## hcp metallic rhodium(0001) surface, thickness t = 4.3 Å
DFT-PBEsol results
average nearest-neighbor distance: 2.614 Å
slab thickness between the outermost nuclei: 2.100 Å
shortest nearest-neighbor distance: 2.614 Å

## MgCdZn2O4 (Cm), (010) surface, 8.4 Å film
DFT-PBE results
average nearest-neighbor distance: 1.976 Å
slab thickness between the outermost nuclei: 7.138 Å
shortest nearest-neighbor distance: 1.881 Å

## wurtzite aluminium phosphide(11-20) surface, thickness t = 11.6 Å
DFT-PBEsol results
average nearest-neighbor distance: 2.337 Å
slab thickness between the outermost nuclei: 10.00 Å
shortest nearest-neighbor distance: 2.300 Å

## monoclinic As2Cl2LuV (Pm, no. 6), two-dimensional (2D) nanosheet, 2 monolayers
PBE+D3(BJ) results
average nearest-neighbor distance: 2.453 Å
thickness between the outermost atoms: 9.819 Å
average spacing between neighboring layers: 6.251 Å

## trigonal Ir2Ru(0001) surface (P-3m1, no. 164), thickness t = 13.4 Å
DFT-PBE results
average nearest-neighbor distance: 2.669 Å
slab thickness between the outermost nuclei: 10.97 Å
shortest nearest-neighbor distance: 2.658 Å

## hexagonal NbSe2 (niobium(IV) selenide) (P63/mmc, no. 194), two-dimensional (2D) nanosheet, 2 monolayers
PBE+D3(BJ) results
average nearest-neighbor distance: 2.593 Å
thickness between the outermost atoms: 9.459 Å
average spacing between neighboring layers: 6.088 Å

## monoclinic Hf3N4Zr(010) surface (C2/m, no. 12), thickness t = 8.0 Å
DFT (r2SCAN) results
average nearest-neighbor distance: 2.159 Å
slab thickness between the outermost nuclei: 6.521 Å
shortest nearest-neighbor distance: 2.088 Å

## tetragonal CaMnSn(100) surface (P4/nmm, no. 129), thickness t = 6.7 Å
DFT-PBEsol results
remark: not the ground state
average nearest-neighbor distance: 2.795 Å
slab thickness between the outermost nuclei: 4.559 Å
shortest nearest-neighbor distance: 2.626 Å

## ZrCuSiP (P4/nmm), (100) surface, 3.6 Å film
DFT-PBEsol results
average nearest-neighbor distance: 2.364 Å
slab thickness between the outermost nuclei: 2.775 Å
shortest nearest-neighbor distance: 2.265 Å

## monoclinic B2C3Th3(110) surface (P2/m, no. 10), thickness t = 7.8 Å
DFT-PBEsol results
average nearest-neighbor distance: 2.022 Å
slab thickness between the outermost nuclei: 5.923 Å
shortest nearest-neighbor distance: 1.465 Å

## tetragonal InBi (indium monobismuthide) (P4/nmm, no. 129), (001) slab, thickness t = 14.6 Å
DFT-PBEsol results
average nearest-neighbor distance: 3.067 Å
slab thickness between the outermost nuclei: 13.38 Å
shortest nearest-neighbor distance: 3.027 Å

## nickeline (NiAs) (P63/mmc), (11-20) surface, 9.1 Å film
DFT-PBE results
average nearest-neighbor distance: 2.363 Å
slab thickness between the outermost nuclei: 7.348 Å
shortest nearest-neighbor distance: 2.293 Å

## monoclinic SeTe8(100) surface (C2, no. 5), thickness t = 7.4 Å
DFT-PBEsol results
average nearest-neighbor distance: 2.762 Å
slab thickness between the outermost nuclei: 5.649 Å
shortest nearest-neighbor distance: 2.602 Å

## monoclinic Pt3S2Se4 (C2/m, no. 12), two-dimensional (2D) nanosheet, 2 monolayers
PBE+D3(BJ) results
average nearest-neighbor distance: 2.458 Å
thickness between the outermost atoms: 7.604 Å
average spacing between neighboring layers: 4.930 Å

## Na2LaLuS4 (C2/m), (010) surface, 10.1 Å film
DFT-PBE results
average nearest-neighbor distance: 2.716 Å
slab thickness between the outermost nuclei: 8.351 Å
shortest nearest-neighbor distance: 2.535 Å

## hexagonal lanthanum oxysulphide(11-20) surface, thickness t = 6.0 Å
DFT-PBEsol results
average nearest-neighbor distance: 2.421 Å
slab thickness between the outermost nuclei: 4.127 Å
shortest nearest-neighbor distance: 2.258 Å